Computed values

FeTiF6 (P-1) by r2SCAN+U shifted to the HSE06 gap -> n_∞ 1.64, electronic dielectric constant 2.69, n at 589 nm 1.80, optical birefringence (λ → ∞) 0.089, optical birefringence at 589 nm 0.290, photon energy hν at the 1 per micron onset of direct absorption 2.25 eV
RbPd2Te3 (R-3m) by r2SCAN+rVV10 -> formation energy from the elements -0.61 eV per atom